Computed values

Pd4Se2Te3S3 (P1); rVV10 (remark: doubtful: the cell and its end members may not have kept one structure); formation energy referenced to the P21 phases of Pd2SeS3 and Pd2SeTe3 35.38 meV per atom